First-principles data

Within HSEsol, hexagonal Cd3K2RbSb3 [P-62m] is found to have a formation energy of -0.43 eV/atom.

tetragonal MgBaSi2O6 [P4/mmm] was studied in r2SCAN+U, where its formation energy equals -3.11 eV/atom.

cubic Be2CuIr [Fm-3m] was studied in r2SCAN meta-GGA, where its formation energy equals -0.41 eV/atom.

Within r2SCAN+D4, cubic GeCl4 [I-43m] is found to have a formation energy of -1.12 eV/atom.

Within DFT (PBE), monoclinic Pt5P2 [C2/c] is found to have a formation energy of -0.32 eV/atom.

monoclinic InBiTl2O4 [C2/c] was studied in r2SCAN meta-GGA, where its formation energy equals -1.21 eV/atom.

Li2PdAl [F-43m] was studied in DFT (PBE), where its formation energy equals -0.53 eV/atom.

Within DFT (PBE), Mo3Be [Pm-3n] is found to have a formation energy of 0.00 eV/atom.

trigonal OsPtBiO6 [P312] was studied in r2SCAN meta-GGA, where its formation energy equals -0.99 eV/atom.

211 MAX phase AlNb2C was studied in r2SCAN+rVV10, where its formation energy equals -0.60 eV/atom.

TaIr4Cu5 [P4/mmm] was studied in DFT (PBE), where its formation energy equals -0.23 eV/atom.

Within DFT (PBE), Ta3SiB4 [Pmmm] is found to have a formation energy of -0.54 eV/atom.

Within r2SCAN+U, rhombohedral CoPb2TeO6 [R-3] is found to have a formation energy of -1.31 eV/atom.

monoclinic BaTiAs2O8 [C2/m] was studied in r2SCANh, where its formation energy equals -2.31 eV/atom.

rhombohedral LuO3H3 [R3c] was studied in r2SCAN+D4, where its formation energy equals -2.06 eV/atom.

Within DFT (PBE), orthorhombic NbKF6 [Cmcm] is found to have a formation energy of -3.17 eV/atom.

Within DFT (PBEsol), tetragonal Be4Mn7Si10 [I4/mmm] is found to have a formation energy of -0.43 eV/atom.

rhombohedral TaKI3Cl3 [R3m] was studied in r2SCAN+rVV10, where its formation energy equals -1.27 eV/atom.

hexagonal Ru6CeB3 [P-6] was studied in r2SCAN meta-GGA, where its formation energy equals -0.10 eV/atom.

orthorhombic SrTlI3 [Pnma] was studied in r2SCAN+rVV10, where its formation energy equals -1.47 eV/atom.

Within r2SCAN+U, huntite-type GdFe3B4O12 is found to have a formation energy of -2.49 eV/atom.

orthorhombic BaRbI3 [Cmcm] was studied in r2SCAN meta-GGA, where its formation energy equals -1.93 eV/atom.

Within HSE06 hybrid DFT, cubic MgCsSbF6 [F-43m] is found to have a formation energy of -2.82 eV/atom.

Mn7S2Cl10 [P-3m1] was studied in r2SCAN+U+rVV10, where its formation energy equals -1.52 eV/atom.